Calculated properties

Within GGA-PBE, CuGaW2O8 in P2 (uniaxial strain ε = -1% along [100]) (remark: doubtful) is found to have a hole effective mass (harmonic mean over directions) of 3.176 m0.

Within PBE+D3(BJ), Ag7In3 in P3m1 (-2.25% equibiaxial strain in (0001), other strain components zero) is found to have a DOS within ~0.2 eV of EF of 0.321 states/eV per atom and a half-trace of the in-plane stress tensor (compression negative) of -4.965 GPa.